Q: What does PBEsol0 give for SnGe₃S₂Se₂ (Pm, #6) (under uniaxial strain of -2.4% in the [010] direction)?
A: The computed Eg is 1.83 eV.

Q: What does GGA-PBEsol give for MoC (P6₃/mmc, #194)?
A: The volume is 11.8 Å³ per atom.

Task: estimate the GGA-PBEsol result for Ni2MgSn (Fm-3m).
Answer: density of electronic states g(E) within roughly 0.2 eV on either side of the Fermi level 0.492 states/eV per atom, mean Fermi velocity ⟨vF⟩ 6.571 10⁵ m/s, Hill-averaged shear modulus GH 53.21 GPa, Young's modulus (Voigt–Reuss–Hill average) 140.4 GPa, single-crystal elastic constant C11 162.2 GPa and single-crystal elastic constant C12 112.9 GPa

Task: estimate the PET-OMat-S (machine-learned potential) result for HfMoN₂ (P-6m2, #187).
Answer: volume 10.7 Å³ per atom

Q: What does SCAN give for L12 TiCo₃ (remark: doubtful)?
A: The computed Eg is 0.00 eV.

Task: estimate the GGA-PBE result for CaLa₂HfZn₄ (R-3m, #166) (under uniaxial strain of -1% in the [0001] direction).
Answer: computed Eg 0.00 eV

Q: What does MACE-MPA-0 (machine-learned potential) give for L12 NbRh₃?
A: The Hill-averaged shear modulus GH is 136.8 GPa, the Young's modulus (Voigt–Reuss–Hill average) is 350.1 GPa, the single-crystal elastic constant C11 is 411.8 GPa, the single-crystal elastic constant C12 is 191.4 GPa, the single-crystal elastic constant C44 is 158.1 GPa and the Poisson's ratio from the Hill-averaged bulk and shear moduli is 0.280.

Task: estimate the rSCAN result for Mn2SeTe (P2/m) (+3% uniaxial strain along [001], other dimensions held).
Answer: maximum spin magnetic moment on a single atom 4.297 μB

Q: What does HSE06@PBE give for Rh2O3(III)-type In₂O₃?
A: The computed Eg is 2.28 eV.
As measured, In2O3 (cubic, Ia-3) has a band gap of 2.8 eV (direct).

Q: What does GGA-PBEsol give for Ge2ZrTiO6 (P4mm)?
A: The softest optical mode frequency at q = 0 (negative if unstable) is -187.6 1/cm, the relative permittivity εr (electronic contribution, averaged over directions) is 6.179, the isotropically averaged refractive index n(λ → ∞) is 2.486 and the optical birefringence (extraordinary minus ordinary) is -0.079.

Q: What does GGA-PBE give for ScFe₄Si₂ (P4₂/mnm, #136)?
A: The volume is 12.7 Å³ per atom.

Q: What does GGA-PBE give for AgAuTe (Cmcm, #63) (under uniaxial strain of -1.5% in the [001] direction)?
A: The strain-induced change in total energy is 0.425 meV per atom and the σ (uniaxial, tension positive) is -0.344 GPa.

Q: What does GGA-PBEsol give for HfGeSi2O8 (I-4)?
A: The volume is 9.3 Å³ per atom.

Task: estimate the GGA-PBEsol result for an ultrathin sheet of VO₂.
Answer: WF 6.57 eV

Task: estimate the PBEsol+D3(BJ) result for stishovite (SiO₂) (P4₂/mnm, #136) (remark: doubtful: it includes the strain energy of another functional's geometry).
Answer: relative energy vs. the P1 polymorph -90.35 meV per atom

Q: What does PET-MAD-S 1.6 (machine-learned potential) give for In₅GaSb₆ (Cm, #8) (remark: without LO-TO splitting)?
A: The highest Γ-point phonon frequency is 195 1/cm.